Q: What does DFT-PBEsol give for La4Ce2CoSn2 [Amm2] (remark: doubtful: the cell and its end members may not have kept one structure)?
A: The enthalpy of mixing ΔH_mix from the P6̄2m end members La₆CoSn₂ and Ce₆CoSn₂ is 61.33 meV atom⁻¹.